First-principles data

Formula & Space group & Functional & Remark & Energy of formation [eV/atom] & lab value \\
\hline
CuZnSn$_{2}$O$_{6}$ & R3 & DFT-LDA & doubtful: it includes the strain energy of another functional's geometry & -1.49 & - \\
SrCaLa$_{2}$Pd$_{4}$As$_{4}$ & C2/m & hybrid DFT (HSE06) & - & -1.32 & - \\
Sc$_{2}$NS & R-3m & SevenNet-l3i5 (machine-learned potential) & - & -1.92 & - \\
HfCu2Si2 & I4/mmm & DFT-LDA & doubtful: it includes the strain energy of another functional's geometry & -0.44 & - \\
MnSi2 & P6422 & hybrid DFT (HSE06) & doubtful: the run may have ended in a false, metastable or unconverged electronic or spin state & 0.22 & - \\
Zr$_{2}$Rh$_{3}$Si & R-3m & PET-OMat-S (machine-learned potential) & - & -0.89 & - \\
Pb$_{3}$CdSSe$_{3}$ & Cm & optB86b-vdW & doubtful: it includes the strain energy of another functional's geometry & -0.57 & - \\
CrAg5 & Cmmm & DFT (r2SCAN) & - & 0.11 & - \\
BaCaBiBr & R-3m & PET-MAD-S 1.6 (machine-learned potential) & - & -1.73 & - \\
Ba$_{4}$PdPt$_{3}$Te$_{4}$ & C2 & hybrid DFT (HSE06) & - & -1.37 & - \\
MgZnHg$_{2}$SeTe$_{3}$ & Pmm2 & rev-vdW-DF2 & - & -0.37 & - \\
TaV$_{3}$Rh$_{4}$ & I4/mmm & DFT (PBEsol) & - & -0.39 & - \\
Al$_{6}$AsSb$_{5}$ & Pmm2 & PET-MAD-S 1.6 (machine-learned potential) & - & -0.31 & - \\
BaSrMo$_{2}$O$_{8}$ & I-4m2 & WC & - & -2.60 & - \\
PtMnTe$_{4}$ & P2/m & hybrid DFT (HSE06) & not the ground state; doubtful: it includes the strain energy of another functional's geometry & -0.40 & - \\
PtIr$_{3}$ & Cmmm & PET-MAD-S 1.6 (machine-learned potential) & - & 0.07 & - \\
TiVSi2 & P2/m & PET-OMAD-S (machine-learned potential) & - & -0.49 & - \\
LiZn2GaPb & I-4m2 & r2SCAN+SOC & - & 0.06 & - \\
LiThNTe & R-3m & DFT (PBEsol) & - & -1.47 & - \\
MgCuVO$_{4}$ & Cmcm & DFT (r2SCAN) & - & -2.28 & - \\
RbBr$_{2}$ & I4/mmm & r2SCAN+D3(BJ)-ATM+SOC & - & -1.54 & - \\
SrSn$_{2}$ & P-3m1 & DFT (PBEsol) & - & -0.56 & - \\
CaTiO$_{3}$ & R3c & RPA@r2SCAN & - & -3.37 & CaTiO3 (Pnma): formation enthalpy -1660.6 kJ/mol (298 K) \\
Mo2WRu3Ni6 & C2/m & SevenNet-l3i5 (machine-learned potential) & - & -0.01 & - \\